Calculated properties

monoclinic ordered NiSi₀.₂₅Ge₀.₇₅ (Pm, #6), point defect Al(Ge) (site 3 of 3), 16.7% Al doping / GGA-PBE (remark: doubtful) / lattice parameter a: 5.363 angstrom / unit-cell parameter b: 3.418 angstrom / unit-cell parameter c: 5.798 angstrom
monoclinic Ga₄Al₂Sb₂PN₃ (Pm, #6) / r²SCAN / near-Fermi-level density of states (DOS, window half-width ≈ 0.4 eV): 0.202 states/eV per atom
trigonal Hf₂ZrC₂N (P3m1, #156), point defect Sn(Hf) (next to 6 C), +2.4% equibiaxial strain parallel to (0001), Sn doping level 5.56% / GGA-PBE / near-Fermi-level density of states (DOS, window half-width ≈ 0.4 eV): 0.184 states/eV per atom
tetragonal CuSnO₂ (P4mm, #99), two-dimensional structure, 2L / PBE+U (remark: doubtful) / near-Fermi-level density of states (DOS, window half-width ≈ 0.2 eV): 0.277 states/eV per atom
GeSb2S4 (R3m), neutral S vacancy (site 4 of 4), 28-atom cell / rev-vdW-DF2 / mean outward displacement of first-shell atoms from the defect site: -0.112 angstrom / largest displacement of a host atom: 0.141 angstrom
cubic sodium sulfide (Na₂S) (Fm-3m, #225), (110) surface plane, 11.3 Å thick / GGA-PBEsol (remark: doubtful: it includes the strain energy of another functional's geometry) / surface formation energy: 0.43 J/m²
MgZn2S3 (P3m1), (11-20) surface, 5.8 Å film / GGA-PBEsol / electron affinity: 3.37 eV
C11b niobium disilicide, point defect Si(Nb)⁰, 27-atom supercell / WC / near-Fermi-level density of states (DOS, window half-width ≈ 0.4 eV): 0.360 states/eV per atom